Calculated properties

compound & space group & theory & germanium 4s occupation number per atom & occupied Ge 4s band center relative to the valence band maximum [eV] & germanium 4p occupation number per atom & phosphorus 3p occupation number per atom & occupied P 3p band center relative to the valence band maximum [eV] \\
\hline
CaGeP$_{2}$ & C2/c & r²SCAN & 1.3 & -9.80 & 2.5 & 4.1 & -2.37 \\